| formula | system | functional | remark | result |
|---|---|---|---|---|
| zincblende BP | Ir atom occupying a B lattice site (IrB) | DD-RSH-CAM | a charge may not be stable | lowest stable charge -1 e |
| InP | O in an interstitial position (O$_{\mathrm{i}}$), charge 0, C1 but nearly Cs symmetry, local vibrational mode: the 2nd highest of 5 found about its light atoms | r2SCAN | the defect has a further local mode, which wasn't calculated | share of the mode's kinetic energy (on a P 1.58 Å from the defect's O) 0.42; share of the mode's kinetic energy (on the defect's O) 0.41; share of the mode's kinetic energy (on an In 2.06 Å from the defect's O) 0.11; angle of the motion from a ⟨110⟩ direction (for the defect's O) 17 degrees |